Calculations on the (1 1 0) facet of Tl$_{2}$ZnGeTe$_{4}$ [I$\bar{4}$2m] with r2SCAN+rVV10 yield a surface formation energy of 0.31 J/m².